DFT results

C12H11BrO4 in P-1 by r²SCAN+rVV10 shifted to the HSE06 gap => computed absorption threshold measured from the band-gap energy 0.00 eV, photon energy at which the direct absorption coefficient reaches 10 μm⁻¹ 2.82 eV, absorption coefficient at 589 nm from direct transitions 0.00 per μm, maximum theoretical PV efficiency for a 0.5-micrometer-thick absorber (direct absorption only) 7.3 %
intermetallic SrMgAg₂Al in #119 by DFT (r2SCAN) => L* 91, a* -1, CIE 1976 b* coordinate 12, CIELAB chroma C* 12
EuMn7O12 in Im-3 by r²SCAN+U => g(EF) 0.36 per eV per atom
intermetallic Y₃Ni₆Sn₅ in #71 by DFT (r2SCAN) => DOS at EF with SOC 0.80 per eV per atom
La₃Si₂O₈F in #15 by DFT (r2SCAN) => elastic tensor component C44 50.7 GPa, elastic tensor component C55 44.7 GPa, elastic tensor component C66 41.6 GPa, elastic tensor component C15 -16.6 GPa, elastic tensor component C25 -5.2 GPa, elastic tensor component C35 -8.2 GPa
intermetallic Ca₂Cu₇Ga in #115 by DFT (r2SCAN) => R at λ = 450 nm 61 %, R at λ = 550 nm 70 %, R at λ = 633 nm 78 %, R at λ = 650 nm 79 %
intermetallic BaSr₃Pd in #7 by r²SCAN+rVV10 => formation energy -0.26 eV atom⁻¹
Tl3YSc2Se6 in C2/m by hybrid DFT (HSE06) => computed lowest direct bandgap 1.83 eV, computed fundamental gap including spin–orbit effects 1.13 eV, computed Eg^dir (with SOC) 1.58 eV
BaIr2As2 in I4/mmm by DFT (r2SCAN) => formation energy -0.75 eV atom⁻¹
C₈H₁₄N₄O₆P₂ in #2 by r²SCAN+rVV10 shifted to the HSE06 gap => RI (long-wavelength limit) 1.72, high-frequency dielectric constant ε∞ 2.95, index of refraction n for 589 nm light 1.75, birefringence in the long-wavelength limit 0.276, Δn(589 nm) 0.315, Abbe coefficient 26
FeTaO4 in Cmmm by r²SCAN+U => energy separation to the next valence band of the same spin 0.03 eV
tantalum phosphide Ta₂P in #58 by DFT (r2SCAN) => elastic tensor component C11 409 GPa, elastic tensor component C12 138 GPa, elastic tensor component C13 151 GPa, elastic tensor component C22 395 GPa, elastic tensor component C23 182 GPa, elastic tensor component C33 352 GPa
intermetallic BaRhPd₂Ga₄ in #166 by DFT (r2SCAN) => unsigned quadrupole coupling constant (QCC) of Pd 15.9 MHz, max. NQR freq. (Pd) 4.78 MHz
C₁₂H₁₆NiO₂S₈ in #2 by r²SCAN+rVV10 => electron effective mass me* at 17° to [101] 2.4 mₑ, electron effective mass me* at 8° to [101̄] 7.5 mₑ, conduction-band effective mass 9° off the ac-plane normal 12 mₑ
AcCrSbO6 in Cc by r²SCAN+U => shortest Cr–O distance 1.85 angstrom, shortest Sb–O distance 1.97 angstrom, shortest Ac–O distance 2.51 angstrom
intermetallic CaCuBi in #194 by r²SCAN+rVV10 => number of 3d electrons per copper atom in filled states 9.8, occupied Cu 3d band center relative to the Fermi level -3.53 eV, number of 6s electrons per bismuth atom in filled states 1.8, occupied Bi 6s band center relative to the Fermi level -11.86 eV, number of 6p electrons per bismuth atom in filled states 4.6, occupied Bi 6p band center relative to the Fermi level -3.26 eV